Computed values

We ran DFT-HSE06 on RbAuSe [Cmcm, No. 63] and found that its ε_inf is 4.40, its real part of the refractive index is 2.10, its birefringence is 0.458, its reflectance in the transparent region below the gap is 0.126 and its αe is 11.9 Å³ per formula unit.
We ran r2SCAN+U and HSE06 on potassium hexafluoromolybdate(III) [Fm-3m, No. 225] (remark: has imaginary modes) and found that its ε_inf is 1.98, its real part of the refractive index is 1.41, its birefringence is 0.000, its reflectance in the transparent region below the gap is 0.029, its αe is 10.8 Å³ per formula unit and its highest LO frequency of the IR-active modes is 559 cm^-1.
We ran r2SCAN and r2SCAN+rVV10 on alpha-titanium nitride bromide [Pmmn, No. 59] and found that its ε_inf is 7.79, its ionic part of the relative permittivity is 29.2, its real part of the refractive index is 2.79, its birefringence is 1.017, its reflectance in the transparent region below the gap is 0.223 and its αe is 9.05 Å³ per formula unit.
We ran DFT-HSE06 on Ba4Ga2O7 [P21/c, No. 14] and found that its ε_inf is 3.50, its real part of the refractive index is 1.87, its birefringence is 0.020, its reflectance in the transparent region below the gap is 0.092 and its αe is 24.7 Å³ per formula unit.